DFT results

ordered W<sub>0.75</sub>Mo<sub>0.25</sub>S<sub>0.75</sub>Se<sub>1.25</sub> (space group #8), (100) plane strained biaxially by +0.8% by PBE+D3(BJ) => distance from sulfur to the furthest atom in its first coordination sphere 2.424 Å, strain component in the direction normal to (100) -0.295 %
MnCoTe2S2 (space group Pm), +1.2% biaxial strain in the (001) plane by DFT (PBE) (remark: doubtful) => distance from sulfur to the furthest atom in its first coordination sphere 2.819 Å, strain component in the direction normal to (001) -0.357 %
Cs<sub>2</sub>FeGaS<sub>4</sub> (space group #5), (001) plane strained biaxially by +1.5% by DFT-LDA => distance from sulfur to the furthest atom in its first coordination sphere 2.268 Å, strain component in the direction normal to (001) -0.577 %
HfSn3S7Se (space group Pm), +2% uniaxial strain along [100] by PBE+D3(BJ) => distance from sulfur to the furthest atom in its first coordination sphere 2.736 Å, average lateral strain -0.493 %
Sn4S2TeSe (space group Pm), -1.2% biaxial strain in the (001) plane by rVV10 => distance from sulfur to the furthest atom in its first coordination sphere 2.721 Å, strain component in the direction normal to (001) 0.721 %
Ta2WMoS8 (space group Pmm2), -1% biaxial strain in the (010) plane by r2SCAN+D3(BJ) => distance from sulfur to the furthest atom in its first coordination sphere 2.454 Å, strain component in the direction normal to (010) 0.220 %
ordered Mg<sub>0.25</sub>Cd<sub>0.5</sub>Zn<sub>0.25</sub>S (space group #47) by DFT (PBE) => distance from sulfur to the furthest atom in its first coordination sphere 2.714 Å
scotlandite (lead sulphite), ε_[001] = -1%, uniaxial by DFT (PBEsol) => distance from sulfur to the furthest atom in its first coordination sphere 1.543 Å, average lateral strain 0.238 %